With CCSD(T)//ωB97X-D3(BJ), we obtain for InO2 → InO + O (gas phase) (remark: not checked against measurements) a bond dissociation energy at 0 K of 2.44 eV.

With r2SCAN-D4//ωB97X-D3(BJ), we obtain for MoO2Cl → MoO2 + Cl (gas phase) (remark: not checked against measurements) a bond dissociation energy at 0 K of 4.63 eV.

With r2SCAN-D4//ωB97X-D3(BJ), we obtain for AgCl(NH3) → Ag(NH3) + Cl (gas phase) (remark: not checked against measurements) a bond dissociation energy at 0 K of 4.23 eV.

With B2GP-PLYP-D3(BJ)//ωB97X-D3(BJ), we obtain for OsH3 → OsH2 + H (gas phase) (remark: not checked against measurements) a bond dissociation energy at 0 K of 2.93 eV.